DFT results

With r2SCAN+rVV10, we obtain for H2O adsorbed on a full inhibitor layer of acetylacetone (enol) (bound by Hacac → C5H7O2* + ½ H2; 3.3 per nm²) on bare Mo(110) surface (1.54 nm² surface unit cell) (remark: includes a rearrangement of the surface; the reference surface relaxed to a lower form) a shortest adsorbate–surface O–Mo distance (O of the adsorbate, Mo of the surface) of 2.23 angstrom, a shortest adsorbate–surface H–O distance (H of the adsorbate, O of the surface) of 1.57 angstrom, a maximum O-H bond elongation upon adsorption of 4 % and a Q_Bader(adsorbate) of 0.01 e.